Simulation summary

CH3NHCHCH(ads) on CoSi(100) with Co/Si termination; RPBE//rev-vdW-DF2 (remark: the same calculation in rev-vdW-DF2 missed its lab check); E_f [CH4(g)/NH3(g)/H2(g) reference]: 3.79 eV